Compound & Space group & Case & Method & Remark & Result \\
\hline
HfZrO4 (hafnium zirconium oxide) & Pc, No. 7 & vacancy–La complex (V(O)–La(Zr)), polar orthorhombic phase, Hf and Zr in alternate (001) planes, charge 0, spin 1/2, on the O site with 1 Hf and 2 Zr at a mean 2.11 Å, about C1 symmetry, nucleus: O with 2 Zr at 2.05 to 2.28 Å and 2 Hf at 2.13 to 2.25 Å, 5.48 Å from the atom with the most spin & PBEsol on HSE06 geometries & - & isotropic ¹⁷O hyperfine constant A_iso -9.03 MHz; anisotropic part b of the ¹⁷O hyperfine interaction (A∥ = a_iso + 2b) -1.73 MHz; oxygen-17 quadrupole coupling constant (QCC) -1.04 MHz; Voronoi spin population of the atom 0.012 electrons \\
initially bare monoclinic HfO2(-111), then modified (O replaced by 2 F: 10.7 per nm²) & - & recoil ejection of HfF2 from the surface, kick along the outward normal to the group HfF2 as a whole, which has 4 Hf-F bonds to the surface and whose Hf lies 1.63 Å below the highest atom, 1.31 nm² cell at 0 K, one trajectory after a recoil of 10.88 eV, the departing fragment being the kicked atoms with any ligands that hung on them, less any that have broken away & r²SCAN molecular dynamics & may be off, as the trajectory didn't conserve energy well & maximum decelerating force on the outgoing fragment 4.79 eV/Å; Δz at F_max for the departing fragment 1.39 Å \\
amorphous multicomponent oxide with In, Ga and Zn cations in a mole ratio of 1:4:1 & - & Ga atom (bonded to 5 O; 2.42 Å from the defect) at interstitial H (charge -1; as a hydroxyl; nearest metals Ga at 2.4 Å, Ga at 2.7 Å, In at 2.8 Å, In at 3.0 Å and Ga at 3.1 Å) & LAK on r²SCAN geometries & such values missed their lab check; a learned potential made the glass; metals trap two of the electrons, and in HSE06 such forms are almost never as stable as charge +1 & C_Q (e²qQ/h) of ⁷¹Ga 12.7 MHz \\
gaseous Sb(NCO)3 & - & name: tris(isocyanato)antimony & binary-encounter-Bethe (BEB) theory on Hartree-Fock orbitals with an ωB97M-V threshold & not checked against measurements & electron-impact ionisation rate coefficient for Maxwellian electrons at kT = 2 eV 1.5e-16 m³/s; electron-impact ionisation rate coefficient for Maxwellian electrons at kT = 3 eV 1.6e-15 m³/s; electron-impact ionisation rate coefficient for Maxwellian electrons at kT = 5 eV 1.3e-14 m³/s; electron-impact ionisation rate coefficient for Maxwellian electrons at kT = 10 eV 8e-14 m³/s \\
interstitial O near the a-HfO2/a-InGa3Zn2O8 interface & - & site in a-HfO2 at 0.7 Å from interface no. 1, bound to 2 O in the +2 state and to 2 Hf plus 2 Zn in the -2 state & TASK & one site in one model; a metastable level in HSE06; includes a wider rearrangement of the stack; not converged with the cell's size; the same calculation in HSE06 missed its lab check & thermodynamic charge-state transition energy (0/-1) measured from the valence band top of amorphous InGa3Zn2O8 1.25 eV \\
gaseous SiH(OEt)2 & - & name: diethoxohydridosilicon & binary-encounter-Bethe (BEB) theory on G0W0 levels//ωB97X-D3(BJ) & not checked against measurements & total ionisation cross section σ_ion for 8 eV electrons 0.0160 Å²; total ionisation cross section σ_ion for 10 eV electrons 0.275 Å²; total ionisation cross section σ_ion for 12 eV electrons 0.675 Å²; total ionisation cross section σ_ion for 15 eV electrons 2.29 Å²; total ionisation cross section σ_ion for 20 eV electrons 6.27 Å²; total ionisation cross section σ_ion for 30 eV electrons 12.3 Å² \\
alpha-Al2O3 & R-3c & Ga on Al's site next to a vacancy of Al, charge -2, spin 1/2, about C1 symmetry, nucleus: Ga with 6 O at 1.81 to 2.19 Å, part of the defect, 4.13 Å from the atom with the most spin & r²SCAN on HSE06 geometries & - & ⁶⁹Ga nuclear quadrupole coupling eQV_zz/h -17.1 MHz; Voronoi spin population of the atom 0.000 electrons \\
amorphous SiO2 slab bearing 4.1 OH per square nanometer of surface & - & band of the symmetric Mo-Cl stretch of Cl bonded to Mo (one mode per cell) at the reacting site after the step O-H* + O-MoOCl3* → (O)2MoOCl2* + HCl (earlier: MoOCl4 binds at O-H and loses Cl as HCl), 1.5 nm² supercell & r²SCAN+rVV10 & one small patch, and a learned potential made the glass; the product may have lower forms & mean length of the bonds involved in the stretch 2.308 Å; bond-parallel Cartesian force constant k_∥ between the two bonded atoms 10.2 eV/Å² \\